DFT results

AlAsInP (space group #156), uniaxial strain ∥ [1-100]: -3%; DFT-LDA; calculated smallest direct gap 0.906 eV